Stillinger-Weber (force field) gives a nanosheet of MoSeTe (-2.4% biaxial strain in its plane) a lowest optical phonon at the zone centre (negative if imaginary) of 136.6 cm⁻¹.